Computed values

C2 Hf2 Mg1 Ta2 (P3m1) was studied in DFT (r2SCAN), where its crystal density equals 11.48 g/cc, its formation energy with respect to competing phases equals 37 meV/atom, its energy of cohesion equals 7.12 eV atom⁻¹ and its total DOS at the Fermi energy equals 0.27 per eV per atom.

Al2 Au1 S5 Ti1 (Pc) was studied in r²SCAN+rVV10, where its crystal density equals 4.40 g/cc and its formation energy with respect to competing phases equals 44 meV/atom.

Within DFT (r2SCAN), Co2 Ga4 Mn1 (Cmmm) is found to have a crystal density of 7.89 g/cc, a formation energy with respect to competing phases of 24 meV/atom, an energy of cohesion of 3.63 eV atom⁻¹ and a total DOS at the Fermi energy of 0.29 per eV per atom.

Ga2 Ni2 O5 (P4/mmm) was studied in r²SCAN+U, where its crystal density equals 4.92 g/cc, its formation energy with respect to competing phases equals 402 meV/atom and its total DOS at the Fermi energy equals 0.10 per eV per atom.

S4 Si3 (I-4m2) was studied in r²SCAN+rVV10, where its crystal density equals 2.42 g/cc, its formation energy with respect to competing phases equals 66 meV/atom and its energy of cohesion equals 4.40 eV atom⁻¹.

Within DFT (r2SCAN), Ag4 Br1 F15 Rb4 (Cm) is found to have a crystal density of 4.14 g/cc, a formation energy with respect to competing phases of 57 meV/atom and an energy of cohesion of 3.03 eV atom⁻¹.

CaCo2AlSi2 (Cmmm) was studied in DFT (r2SCAN), where its crystal density equals 4.56 g/cc, its formation energy with respect to competing phases equals 184 meV/atom, its energy of cohesion equals 4.44 eV atom⁻¹ and its total DOS at the Fermi energy equals 0.65 per eV per atom.

Within r²SCAN+rVV10, white tin (Sn) is found to have a crystal density of 7.27 g/cc, an energy of cohesion of 3.39 eV atom⁻¹ and a total DOS at the Fermi energy of 0.429 per eV per atom. Experimentally, Sn (I41/amd) has a density of 7.3 g/cm³ (white tin (β, body-centred tetragonal)) and a cohesive energy of 3.13 eV per atom (0 K).

Ca1 Ru2 Se5 (Pca21) was studied in DFT (r2SCAN), where its crystal density equals 6.46 g/cc, its formation energy with respect to competing phases equals 126 meV/atom and its energy of cohesion equals 4.26 eV atom⁻¹.

O7 Ti2 V2 (C2/m) was studied in r²SCAN+U, where its crystal density equals 3.86 g/cc and its formation energy with respect to competing phases equals 89 meV/atom.

Cu1 K1 Mn1 S2 (I-4m2) was studied in DFT (r2SCAN), where its crystal density equals 3.61 g/cc, its formation energy with respect to competing phases equals -17 meV/atom and its energy of cohesion equals 3.81 eV atom⁻¹.

Ag3 Al1 Ge2 (Pmma) was studied in DFT (r2SCAN), where its crystal density equals 7.27 g/cc, its formation energy with respect to competing phases equals 49 meV/atom, its energy of cohesion equals 3.32 eV atom⁻¹ and its total DOS at the Fermi energy equals 0.21 per eV per atom.

Within r²SCAN+rVV10, MnSb2Se5 (P1) is found to have a crystal density of 5.61 g/cc, a formation energy with respect to competing phases of 25 meV/atom, an energy of cohesion of 3.23 eV atom⁻¹ and a total DOS at the Fermi energy of 0.10 per eV per atom.

Within DFT (r2SCAN), Ca2 P4 Pt1 (P21/c) is found to have a crystal density of 4.64 g/cc and an energy of cohesion of 4.38 eV atom⁻¹.

Within r²SCAN+rVV10, Au4 Mo1 Te4 (P-1) is found to have a crystal density of 10.80 g/cc, a formation energy with respect to competing phases of 74 meV/atom, an energy of cohesion of 3.54 eV atom⁻¹ and a total DOS at the Fermi energy of 0.23 per eV per atom.

Within DFT (r2SCAN), V1 Zn1 Zr1 (Imm2) is found to have a crystal density of 6.86 g/cc, a formation energy with respect to competing phases of 27 meV/atom, an energy of cohesion of 4.13 eV atom⁻¹ and a total DOS at the Fermi energy of 0.74 per eV per atom.

Zr2RuO6 (Pbcn) was studied in DFT (r2SCAN), where its crystal density equals 5.92 g/cc, its formation energy with respect to competing phases equals 119 meV/atom and its energy of cohesion equals 6.63 eV atom⁻¹.

CuZnO2 (Pnnm) was studied in r²SCAN+U, where its crystal density equals 5.85 g/cc.

Within r²SCAN+rVV10, In2CrTe6 (P-3m1) is found to have a crystal density of 6.67 g/cc, a formation energy with respect to competing phases of 163 meV/atom, an energy of cohesion of 2.88 eV atom⁻¹ and a total DOS at the Fermi energy of 0.36 per eV per atom.

Fe1 Ga1 Ni4 Te2 (R3m) was studied in DFT (r2SCAN), where its crystal density equals 7.33 g/cc, its formation energy with respect to competing phases equals 52 meV/atom, its energy of cohesion equals 4.04 eV atom⁻¹ and its total DOS at the Fermi energy equals 0.51 per eV per atom.

Within r²SCAN+rVV10, AgSiTe2 (P-1) is found to have a crystal density of 5.21 g/cc, a formation energy with respect to competing phases of 30 meV/atom and an energy of cohesion of 3.31 eV atom⁻¹.

In2 N3 Sc1 (Cm) was studied in DFT (r2SCAN), where its crystal density equals 6.12 g/cc, its formation energy with respect to competing phases equals 104 meV/atom and its energy of cohesion equals 4.55 eV atom⁻¹.

Within r²SCAN+rVV10, Bi1 Ga2 O5 (P21/c) is found to have a crystal density of 7.93 g/cc, a formation energy with respect to competing phases of 46 meV/atom and an energy of cohesion of 4.59 eV atom⁻¹.

Bi1 Pd2 S6 Zr1 (Pm) was studied in r²SCAN+rVV10, where its crystal density equals 5.45 g/cc, its formation energy with respect to competing phases equals 65 meV/atom and its energy of cohesion equals 4.38 eV atom⁻¹.